Computed values

ωB97M-V//r²SCAN+rVV10 gives ZnEt2 adsorbed on bare monoclinic HfO2(-111) (intact molecule, surface coverage 0.76 nm^-2) (remark: not checked against measurements) a ΔE_ads (negative means binding) of -1.65 eV.
ωB97M-V//r²SCAN+rVV10 predicts that SiMe3Cl adsorbed on Ge(100)-(2×1), with one Cl on each dimer atom (intact molecule, surface coverage 0.78 nm^-2) (remark: not checked against measurements) has a ΔE_ads (negative means binding) of -0.33 eV.
ωB97M-V//r²SCAN+rVV10 gives SnEt4 adsorbed on α-cristobalite SiO2(101) with 4.9 single silanols per nm² (intact molecule, surface coverage 0.61 nm^-2) (remark: the same calculation in r2SCAN+rVV10 missed its lab check) a ΔE_ads (negative means binding) of -0.73 eV.
HSE06-D3//r²SCAN+rVV10 predicts that the CF3/α-Al2O3(0001) adsorption system, bare surface (intact molecule, surface coverage 0.73 nm^-2) (remark: not checked against measurements) has a ΔE_ads (negative means binding) of -0.34 eV.
r²SCAN+rVV10 gives EtSH adsorbed on Si(111), with one CH3 on each top Si atom (intact molecule, surface coverage 0.87 nm^-2) (remark: not checked against measurements) a ΔE_ads (negative means binding) of -0.26 eV.
r²SCAN+rVV10//rev-vdW-DF2 gives N2* on NH-precovered Mo(110), 7.1 NH nm⁻² (in-plane cell area 1.12 nm²) (remark: the same calculation in rev-vdW-DF2 missed its lab check on clean surfaces; the layer has a lower arrangement that the search missed; the search may have missed a lower arrangement of the layer) a binding energy to the surface (negative if bound) of -1.21 eV and a change in E_ads with respect to the pristine surface (positive = less strongly bound) of 0.59 eV.
RPBE//rev-vdW-DF2 predicts that RuCp2 adsorbed on Ru(0001) (remark: the same calculation in rev-vdW-DF2 missed its lab check) has a binding energy to the surface (negative if bound) of 0.51 eV and a formation energy E_f with respect to solid ruthenium and gaseous CH4 and H2 of 13.50 eV.
rev-vdW-DF2//r²SCAN+rVV10 gives SiI4 adsorbed on Si0.5Ge0.5(100)-(2×1), with one H on each dimer atom (coverage 0.82 per nm², intact) (remark: not checked against measurements; one random arrangement of the alloy) a ΔE_ads (negative means binding) of -0.46 eV.
ωB97M-V//r²SCAN+rVV10 predicts that tBuNH2 adsorbed on bare anatase TiO2(101) (intact molecule, surface coverage 0.86 nm^-2) has a ΔE_ads (negative means binding) of -1.59 eV.
optB88-vdW//rev-vdW-DF2 predicts that SiBrI3 on Si-terminated tetragonal WSi2(112) (remark: the same calculation in rev-vdW-DF2 missed its lab check; an adsorbate has partly split; some starts fell apart, so it may be short-lived) has a binding energy to the surface (negative if bound) of -2.22 eV and a reaction energy of formation from gaseous HBr, SiH4, HI and H2 of -5.04 eV.
rev-vdW-DF2 predicts that atomic I adsorbed on Si-terminated C49-TiSi2(021) (axes a < c < b) (remark: this method missed its lab check) has a binding energy to the surface (negative if bound) of -2.81 eV and a ΔE_f [HI(g)/H2(g) reference] of -1.69 eV.